DFT results

A 2D sheet of tantalum disulphide (TaS2) was studied in PBE, where its work function φ equals 5.11 eV. Within LDA, a sheet of InSb is found to have a work function φ of 4.60 eV. Within RPBE, a 2D sheet of HfSnS2Se2 (remark: doubtful) is found to have a work function φ of 5.58 eV. A 2D sheet of NbSSe was studied in LDA (remark: doubtful), where its work function φ equals 6.04 eV. A 2D sheet of WTaS4 (uniaxial strain of +4.5% parallel to the shortest primitive vector, no Poisson relaxation) was studied in PBE, where its work function φ equals 5.86 eV. A 2D sheet of TaNBr was studied in PBE (remark: doubtful), where its work function φ equals 4.59 eV. A 2D sheet of iron diiodide (FeI2) was studied in HSE06 (remark: doubtful: this k-mesh is coarse for a metal), where its work function φ equals 5.21 eV. A 2D sheet of NbHfSe4 was studied in PBEsol, where its work function φ equals 5.01 eV.